DFT results

AsBi3Se6 [Cm] | LDA (remark: doubtful: the gap is so narrow that the bands may be inverted) | mean electron mass: 0.28 electron masses
As4Ta5 [I4/m], neutral tantalum-site vacancy (VTa) (13-fold site), in the arsenic-rich limit, using a cell of 27 atoms | GGA-PBE (remark: doubtful: it includes the strain energy of another functional's geometry) | defect formation energy: 1.7 eV
NbS5SeW2 [Cm], sheet, 2-layer-thick film | LDA | computed band gap: 0.0 eV
Li2MnFeAs2O8 [Pmc21] | PBE+U (remark: not the ground state) | largest spin moment on one atom: 4.696 μB